OOH(ads) on O-precovered Ir(111) with an O areal density of 9.7 × 10^14 cm⁻², slab cell with a surface area of 1.03 nm²
functional: rev-vdW-DF2
remark: the layer rearranges into a higher form than its reference, and a lower one may exist; the search may have missed a lower arrangement of the layer
shortest O-Ir distance (adsorbate O, surface Ir): 1.98 Å
intra-adsorbate O–O bond length: 1.44 Å
d(O–H) in the adsorbate: 0.98 Å